Calculations on tetragonal (P42/nmc) Hf0.5Zr0.5O2 with Ba on 3.12% of the cation sites and compensating vacancies on 1.56% of the O sites (clamped to the polar phase's (001) plane at 0% biaxial strain, in its own lowest orientation, one quasi-random Zr16Hf15BaO63 cell) with r2SCAN meta-GGA (remark: the same calculation in r2SCAN+rVV10 missed its lab check; the tetragonal cell is distorted, and is tetragonal only on average) yield a mean static permittivity (at fixed strain) of 36.0, a static permittivity normal to the film (at fixed strain, with its fourfold axis in the film's plane) of 37.4, a lowest principal static permittivity (at fixed strain) of 30.7, a middle principal static permittivity (at fixed strain) of 37.9 and a highest principal static permittivity (at fixed strain) of 39.3.